Simulation summary

monoclinic Hf2CuGe (P21/m, monoclinic), (010) surface plane, film 3.7 angstroms in thickness | r2SCAN+D3(BJ)-ATM | surface energy 2.27 J/m²
hexagonal TaFeGe (P-62m, hexagonal), (10-10) surface plane, film 21.4 angstroms in thickness | SevenNet-0 (machine-learned potential) | surface energy 2.22 J/m²